First-principles data

Within rev-vdW-DF2, COOH adsorbed on the Mo(110) surface precovered with 8.9 × 10^14 Cl atoms/cm² (slab cell with a surface area of 1.12 nm²) (remark: the layer rearranges into a higher form than its reference, and a lower one may exist) is found to have a minimum adsorbate–surface O–Mo distance of 2.17 Å, a minimum adsorbate–surface C–Mo distance of 2.11 Å, a longest intra-adsorbate O-C bond length of 1.34 Å and an O–H bond length in the adsorbate of 0.98 Å.